Q: What does BEEF-vdW on rev-vdW-DF2 geometries give for an ordered monolayer of the thiol C18H38S (R-SH → RS* + ½ H2, R = octadecyl) on bare Cu(111) (5.21 molecules per nm², 2 per cell) (remark: not checked against measurements; without the metal adatoms that real thiolates bind)?
A: The reaction energy per molecule (from the uncoated surface and the gas, negative if favourable) is -1.59 eV.

Task: estimate the r2SCAN+rVV10 on rev-vdW-DF2 geometries result for an ordered monolayer of the thiol C11H22S (R-SH → RS* + H*, R = undec-10-enyl, H* on a surface anion) on unmodified HfO2(-111) in the monoclinic phase (2.29 molecules per square nanometre, with 1 in the computational cell) (remark: not checked against measurements).
Answer: reaction energy per molecule (from the uncoated surface and the gas, negative if favourable) -2.66 eV

Task: estimate the r2SCAN+rVV10 on rev-vdW-DF2 geometries result for an ordered monolayer of the aminosilane C15H35NSi (O-H* + R-SiMe2(NMe2) → O-SiMe2R* + HNMe2, R = undecyl) on (0001)-oriented α-Al2O3 with a hydroxylated surface (15.3 bridging OH sites/nm²) (2.04 molecules per square nanometre, with 2 in the computational cell) (remark: not checked against measurements).
Answer: reaction energy per molecule (from the uncoated surface and the gas, negative if favourable) -1.03 eV

Task: estimate the r2SCAN+rVV10 on rev-vdW-DF2 geometries result for an ordered monolayer of the thiol C12H10S (R-SH → RS* + ½ H2, R = biphenyl-4-yl) on bare Mo(110) (3.58 molecules per nm², 1 per cell) (remark: not checked against measurements).
Answer: reaction energy per molecule (from the uncoated surface and the gas, negative if favourable) -3.42 eV and work function of the uncoated surface 4.76 eV